DFT results

According to MACE-MPA-0 (machine-learned potential), trigonal Cd1 Hg1 S1 Se1 (P3m1, trigonal) has an average volume per atom of 28.6 Å³ per atom.
At the PBEsol+D3 level, hexagonal Cd1 Cu3 Mg1 Sn1 (P6_3mc, hexagonal) shows an electronic density of states near the Fermi level (within about 0.4 eV) of 0.230 states/eV per atom.